SrIrZn2 (P63/mmc), Li_Zn center, 1/16 substitution | DFT (r2SCAN) | lattice parameter a: 4.310 Å | unit-cell edge length c: 10.68 Å | average nearest-neighbor distance at the 6-coordinate dopant site: 2.591 Å | relative change in mean atomic volume: -0.112 %
Li4Fe3CoO8 (C2/m), neutral O vacancy (site 2 of 3), 32-atom cell | r2SCAN+rVV10 | electronic DOS in a window of about ±0.4 eV centered on the Fermi energy: 0.168 states/eV per atom | spin polarisation of the electronic states near the Fermi level: -4.81 % | cell spin magnetic moment: 25.77 μB | largest on-site spin moment: 3.817 μB